Calculated properties

Task: estimate the DFT-r2SCAN result for tetragonal NiMgY2 (P4/mmm, no. 123).
Answer: reflectance dip wavelength 630 nm and minimum reflectance of the dip 50 %

Task: estimate the DFT-r2SCAN result for hexagonal AlMgY (P-62m, no. 189).
Answer: reflectance dip wavelength 620 nm and minimum reflectance of the dip 60 %

Q: What does DFT-r2SCAN give for tetragonal ZnPd9Ta2 (P4/mmm, no. 123)?
A: The reflectance dip wavelength is 400 nm and the minimum reflectance of the dip is 57 %.

Task: estimate the DFT-r2SCAN result for cubic AlPdCoTi (F-43m, no. 216).
Answer: reflectance dip wavelength 510 nm and minimum reflectance of the dip 46 %